First-principles data

Crystal & Symmetry & Functional & p-type Fermi-level pinning energy above the valence-band maximum [eV] & n-type doping limit (E$_{CBM}$ − E$_{F}$) [eV] \\
\hline
ordered Cd$_{0.5}$Zn$_{0.5}$P$_{2}$ & P2$_{1}$/c & the study of doping limits (r2SCAN, against HSE06's band edges) & -0.62 & -0.34 \\
Na$_{3}$BiO$_{4}$ & P2/c & the study of doping limits (r2SCAN, against HSE06's band edges) & 1.14 & -1.28 \\
CuZn2AlS4 & I-42m & the study of doping limits (r2SCAN, against HSE06's band edges) & 0.42 & 1.13 \\
PbAs2O6 & P-31m & the study of doping limits (r2SCAN, against HSE06's band edges) & 0.54 & 1.03 \\
orthorhombic antiperovskite Ca$_{3}$AsN & - & the study of doping limits (r2SCAN+rVV10, against HSE06's band edges) & -0.24 & -0.59 \\
K$_{2}$Sn$_{2}$O$_{3}$ & I2$_{1}$3 & the study of doping limits (r2SCAN, against HSE06's band edges) & -1.12 & 0.22 \\
ordered CuGa$_{0.5}$Al$_{0.5}$S$_{2}$ & I$\bar{4}$ & the study of doping limits (r2SCAN, against HSE06's band edges) & -0.27 & 1.04 \\
Rb$_{2}$As$_{2}$P & Fmmm & the study of doping limits (r2SCAN+rVV10, against HSE06's band edges) & -0.46 & -0.47 \\